DFT results

compound	case	functional	remark	minimum removal energy over the sites sampled, any ligands coming from the surface [eV]
Si(111), with one OH on each top Si atom, after replacing 5.2 OH per nm² by F	removal of one surface atom as SiF4(g), 1.15 nm² cell	rev-vdW-DF2//r2SCAN+rVV10	not checked against measurements; an upper bound	4.64
H-terminated 4H-SiC(000-1) (one H per top C atom) after adsorption of 6.1 HCl per nm²	removal of one surface atom as SiCl3(g), lateral cell area of 0.98 nm²	r2SCAN+rVV10	not checked against measurements; a rebuilt layer, which a real surface needn't reach; an upper bound; on the hexagonally stacked one of this polytype's two terraces	2.97